We ran rev-vdW-DF2 with HSE06 band edges on Pb on Al's site in InAl3As4 (P-43m) (an ordered alloy, with the pure elements as reservoirs) (remark: not checked against measurements) and found that its midgap formation energy is 2.06 eV and its energetically most favorable charge state, Fermi level halfway between VBM and CBM is 1 e.
We ran rev-vdW-DF2 with HSE06 band edges on Ga on Mg's site in MgZn7Se8 (F-43m) (an ordered alloy, with the pure elements as reservoirs) (remark: not checked against measurements) and found that its midgap formation energy is 1.25 eV and its energetically most favorable charge state, Fermi level halfway between VBM and CBM is 1 e.